r²SCANh predicts that BaFeO3 (barium iron oxide) (space group P-3m1) has a r²SCANh bandgap Eg of 1.88 eV and a difference between the direct and fundamental band gaps (r2SCANh) of 0.06 eV.
r²SCAN+U predicts that NaVW2O8 (space group P2) has a ΔEf of -2.30 eV atom⁻¹.
r²SCAN+D4 predicts that LiIrH8 (space group I-4) has a V/N of 8.7 Å^3/atom.
HSE06 predicts that LiBiW2O8 (lithium bismuth tungsten oxide) (space group I-4) has a V/N of 12.9 Å^3/atom.
HSE06 gives LuYSnI2 (lutetium yttrium tin iodide) (space group P2/m) a theoretical bandgap energy of 0.31 eV.
r²SCAN+U gives Ba3Fe4CrO12 (space group R3) a density ρ of 4.55 g/cm3 and a formation energy with respect to competing phases of 18 meV/atom.
r²SCAN+D4 predicts that (SBrF2)(AsF6) (space group P21) (anion: F) has a hydrolysis reaction energy ΔE for HF generation of -0.88 eV per H₂O.
r²SCAN predicts that BaSiB2O6 (space group Cc) has a density ρ of 4.46 g/cm3 and an energy of cohesion of 6.48 eV atom⁻¹.